Crystal & Symmetry & Case & Theory & Remark & Formation energy [eV/atom] \\
\hline
tetragonal Zr₄CrC₂N₃ & I4mm & - & HSE06 & not the ground state; doubtful & -1.24 \\
monoclinic La₂Sc₄P₂S & Cm & - & r2SCAN & - & -1.19 \\
orthorhombic MoCoGe & Pnma & - & r2SCAN & - & -0.08 \\
orthorhombic tantalum monoboride & Cmcm & - & AM05 & doubtful: it includes the strain energy of another functional's geometry & -0.89 \\
tetragonal Fe₂PtCo₂NiGa₂ & P-4m2 & - & vdW-DF-cx & doubtful: it includes the strain energy of another functional's geometry & -0.22 \\
monoclinic Ag₄HgGe₂O₇ & Cc & - & r2SCAN & - & -0.87 \\
triclinic Zr₄Pt₂NiPd & P1 & P1 site ordering, fraction of unlike pairs = 67% & r2SCAN & - & -0.89 \\
monoclinic lithium ruthenate & C2/m & C2 site ordering, fraction of unlike pairs = 50% & RPA@r2SCAN & - & -1.63 \\